Computed values

r2SCAN+rVV10 run on CaNi2P2O8 [R-3], Ba substituting for Ca, 1 in 4 finished: energy of substitution = -0.80 eV